Simulation summary

monoclinic KO3Cl (space group P21/m) | PBEsol | lowest optical phonon at the zone centre (negative if imaginary) 52.61 cm⁻¹ | mean electronic relative permittivity 2.314 | long-wavelength refractive index (mean over directions) 1.521 [expt.: refractive index = 1.409 (monoclinic, at 589 nm, lower of two listed indices)]
lanthanum yttrium aluminum oxide La₂YAl₃O₉ (space group Cmmm), +2.4% (001) biaxial strain | PBE | mean electron mass 0.52 electron masses
lead cobalt tungsten sulfide Pb₂CoWS₆ (space group Fm3̄m), under 8 GPa pressure | PBE | largest spin moment on one atom 0.838 μB
CaCO3 (space group Ama2), at 5 GPa | GW (G0W0 from PBE) | calculated smallest direct gap 8.275 eV
ScInCS (space group P3m1) | PBE+D3(BJ) | volume 20.5 Å³ per atom
Hf₂CO (space group R3̄m) | TPSS | density of states within about 0.2 eV of the Fermi level 0.258 states/eV per atom | mean Fermi velocity 7.320 10⁵ m/s
indium gallium phosphide In₂GaP₃ (space group Cm) | HSEsol | calculated band gap 1.36 eV
rhombohedral BaTiO3 (space group R3m) | PBE | shear modulus (Hill average) 41.12 GPa | Young's modulus (Hill average) 107.8 GPa | elastic constant C11 222.4 GPa | elastic constant C12 60.60 GPa | elastic constant C13 23.99 GPa [expt.: BaTiO3 (P4mm): shear modulus = 38 GPa (ceramic, 298 K, about 99% dense, ultrasonic), Young's modulus = 110 GPa (ceramic, poled)]
Pt₄GeSi₃ (space group Pm) | PBE | lattice constant a 5.712 Å | lattice constant b 3.649 Å | lattice constant c 6.048 Å | density 12.35 g/cm³ | mean distance to the nearest neighbour 2.447 Å | β of the conventional cell 90.20 °
ZrSnS₃Se (space group P3m1) | rVV10 | volume 24.3 Å³ per atom
lead zirconium tin oxide Pb₃ZrSn₂O₉ (space group Pmm2) | HSEsol | calculated smallest direct gap 3.355 eV
AlBAs2 (space group P-4m2) | PBE+D3(BJ) | elastic Debye temperature 483.2 K
cubic ZrO | revPBE | density of states within about 0.2 eV of the Fermi level 0.531 states/eV per atom
Cs2NaAlF6 (space group Fm-3m), on the lattice of Cs2NaFeF6 | LDA | Poisson's ratio (Hill average) 0.305 | longitudinal speed of sound in a polycrystal 3.889 km/s | transverse speed of sound in a polycrystal 2.058 km/s | elastic Debye temperature 276.2 K
niobium carbide NbC₂ (space group P6/mmm) | WC | density of states within about 0.2 eV of the Fermi level 0.452 states/eV per atom | mean Fermi velocity 8.152 10⁵ m/s
α-SnO (space group P4/nmm), +1.5% (001) biaxial strain, out-of-plane dimension fixed | PBE+D3(BJ) | energy relative to the unstrained cell 3.649 meV/atom | mean in-plane stress, positive in tension 2.476 GPa